formula & case & functional & remark & result \\
\hline
low-density a-InGaZnO$_4$ (ρ = 5.53 g/cm³) & Ga atom (bonded to 4 O at 1.84 to 1.89 Å), non-defective cell, melt-quench realization 4 & r2SCAN with semicore states & such values missed their lab check; a learned potential made the glass & NQCC C_Q for Ga-71 16.1 MHz \\
amorphous In-Ga-Zn oxide (In:Ga:Zn = 1:3:2) & Ga atom (bonded to 4 O; 3.94 Å from the defect) at interstitial H (charge +1; as a hydroxyl; nearest metals Ga at 2.5 Å, Ga at 2.6 Å, In at 2.9 Å, In at 3.3 Å and Zn at 3.5 Å) & DFT-r2SCAN & such values missed their lab check; a learned potential made the glass & NQCC C_Q for Ga-71 10.4 MHz; η$_Q$ 0.61 \\
a-Ga$_2$O$_3$ & Ga atom (bonded to 4 O at 1.82 to 1.91 Å), non-defective cell, melt-quench realization 1 & DFT-r2SCAN & such values missed their lab check; a learned potential made the glass & NQCC C_Q for Ga-71 14.1 MHz; η$_Q$ 0.57 \\